| formula | space group | system | method | remark | result |
|---|---|---|---|---|---|
| MoB2O6 | C2 | - | AFQMC on cohesion (against r2SCAN) | - | auxiliary-field quantum Monte Carlo correction to the cohesive energy -0.05 eV per atom |
| KZn2Po2 | P2/c | - | r2SCAN meta-GGA | - | computed E_g 0.0 eV |
| NiCoSe4 | P2/m | - | r2SCAN+DMFT at 600 K with a fixed double counting, paramagnetic | - | computed paramagnetic-phase band gap from dynamical mean-field theory 0.0 eV; mass renormalisation factor within DMFT 1.08; γ per formula unit (DMFT) 5.1 mJ/(mol K²); largest instantaneous local magnetic moment along one axis from DMFT 1.30 μB; largest long-lived local moment of the paramagnet along a single axis from dynamical mean-field theory 0.06 μB |
| NdAlBi2 | I4_122 | - | r2SCAN meta-GGA | - | V/N 29 Å3/atom |
| HfMo | Pm-3m | NM calculation | r2SCAN meta-GGA | - | ρ 12.56 g/cc; cohesion energy 5.93 eV per atom; DOS at the Fermi level 1.826 per eV per atom |
| Nb3Cr3C | Fd-3m | - | PBEsol+DMFT at 600 K with a fixed double counting | - | relative DMFT spectral weight of the magnetic ions at the poorer gap edge (taken as 0 for no gap or a gap set by a wide band) 0.00 % |
| Zr2Nb6Mn9Si2 | P-6m2 | NM calculation | r2SCAN meta-GGA | - | ΔE_f -0.1 eV per atom |
| MnRuGa6 | Cmmm | double counting: fixed, kelvin: 600 | PBEsol+DMFT at 600 K with a fixed double counting | - | relative DMFT spectral weight of the magnetic ions at the poorer gap edge (taken as 0 for no gap or a gap set by a wide band) 0.00 % |
| Nd2NiMnO6 | C2/m | - | r2SCAN+U | 4f moments left out | max. atomic moment 2.73 μB; saturation magnetization 0.51 T; min(E_non-FM) − E_FM 27 meV per magnetic atom |
| Co4Rh | I4/m | (101) surface | r2SCAN meta-GGA | - | surface energy σ 2.5 J/m^2 |
| InMoO3 | R32 | start: HSE06 | G₀W₀@HSE06 | - | G₀W₀(HSE06) fundamental gap 2.31 eV; smallest same-spin direct gap from G0W0 on top of HSE06 2.41 eV; spin splitting of the conduction band edge (HSE06+G0W0) 0.00 eV; splitting between majority- and minority-spin valence band edges in HSE06-based G0W0 0.00 eV |
| Zn2In2Se5 | Pc | - | r2SCAN+rVV10 | - | computed E_g 1.4 eV |
| FeTiO3 (iron(II) titanate) | P-1 | - | r2SCAN+U | - | modulus of elasticity in shear 67 GPa; E-modulus 178 GPa |
| Co2Ni | P-3m1 | double counting: fixed, bands: pbesol, kelvin: 600 | PBEsol+DMFT at 600 K with a fixed double counting | - | relative DMFT spectral weight of the magnetic ions at the poorer gap edge (taken as 0 for no gap or a gap set by a wide band) 0.00 %; average long-lived magnetic moment of the Co atoms from DMFT 1.22 μB |
| YScTe3 | P63/mmc | - | r2SCAN+rVV10 | - | ρ 4.93 g/cc; decomposition energy (negative if stable) 177 meV per atom; cohesion energy 4.60 eV per atom |
| Fe2Be17 | R-3m | - | r2SCAN meta-GGA | - | max. atomic moment 1.48 μB; saturation magnetization 0.00 T; abs(P(E_F)) 0.00 %; min(E_non-FM) − E_FM -12 meV per magnetic atom |
| Fe4Ni4N | I4/mmm | - | r2SCAN meta-GGA | - | modulus of elasticity in shear 70 GPa; E-modulus 188 GPa |
| TaNb3N4 | P-6m2 | - | a learned potential, at 300 K with vibrations, on a structure that the potential relaxed and DFT didn't | - | mean atomic volume at T = 300 K from a machine-learned force field with lattice vibrations 10.77 Å3/atom |
| MgB2O4 | I-4 | - | r2SCAN meta-GGA | - | ΔE_f -2.7 eV per atom |
| MgB12H9 | P-3m1 | - | r2SCANh | - | V/N 11 Å3/atom |
| CrNiSi2 | C2/m | - | r2SCAN meta-GGA | - | ΔE_f -0.3 eV per atom |
| Mo2Sb3P2 | P4/mmm | - | r2SCAN+rVV10 | - | ρ 7.36 g/cc; decomposition energy (negative if stable) 359 meV per atom; cohesion energy 3.98 eV per atom; DOS at the Fermi level 0.62 per eV per atom |
| MgGa2GeO6 | P-1 | - | r2SCAN meta-GGA | - | V/N 11 Å3/atom |
| KTiS2(10-14) surface | R-3m | - | r2SCAN meta-GGA | - | electron work function 3.1 eV |